Simulation summary

| crystal | case | theory | remark | result |
|---|---|---|---|---|
| SiO2 on the {0001} faces of 4H-SiC | O atom (bonded to 1 C at 1.45 Å and 1 Si at 1.68 Å with an angle of 120°; 4.1 Å from the defect's centre; 0.5 Å into the amorphous SiO2 from the interface at the C face (000-1) of 4H-SiC) at an O vacancy (charge -1; spin moment 1 μB; 1.7 Å into the amorphous SiO2 from the interface at the C face (000-1) of 4H-SiC) in a stack | PBEsol ΔSCF on HSE06 geometries | atoms' shifts narrowly missed their lab check; one small model of the interface | initial-state part of the O 1s shift (relative to the mean line inside the amorphous SiO2 without the defect) 0.36 eV; final-state (screening) part of the O 1s shift (relative to the mean line inside the amorphous SiO2 without the defect) -1.14 eV |
| Zr segregant at the coincidence interface between Cu(111) and β-Si3N4(0001) | 1 solute per 0.50 nm², 9:1 surface unit cell match, twist angle 0°, Si3N4 strain -0.3% and -0.3% | PBEsol | the same calculation in r2SCAN missed its lab check; an idealized interface, with no sites tried inside the Si3N4; the conductor would break within itself first; the fracture surfaces are metastable | Rice-Wang change in the work of separation per solute atom (negative if embrittling) (solute on the Cu fracture surface) 0.76 eV |
| amorphous oxide with a metal composition of In:Ga:Zn = 2:2:1 | In atom (bonded to 5 O; 2.73 Å from the defect) at interstitial H (charge +1; as a hydroxyl; nearest metals Ga at 2.3 Å, Ga at 2.5 Å, Zn at 2.6 Å, In at 2.7 Å and Zn at 3.2 Å) | HSE06 on r2SCAN geometries | such values missed their lab check, which had only other elements; a learned potential made the glass | quadrupole coupling C_Q of ¹¹⁵In -286 MHz |
| Q³ α-cristobalite SiO2(101) surface (4.9 SiOH nm⁻²) | band of the antisymmetric C-H stretch of CH3 bonded to C (2 modes per cell) at the reacting site after the step O-H* + Ru(EtCp)(dmpd) → O-Ru(EtCp)* + Hdmpd (dmpd = 2,4-dimethylpentadienyl), lateral cell size 1.6 nm² | rev-vdW-DF2 | the product may have lower forms | mean length of the stretching bonds 1.102 Å |